Q: What does r2SCAN give for monoclinic In₅Al₃N₈ (C2/m) (C2/m order with 58% unlike pairs)?
A: The energy measured from that of the C2/m ordering with an unlike-pair fraction of 50% is 10.83 meV/atom.

Q: What does MACE-MPA-0 (machine-learned potential) give for trigonal MgZn₂O₃ (P3̄m1)?
A: The energy measured from that of the C2/m ordering with an unlike-pair fraction of 50% is 6.135 meV/atom.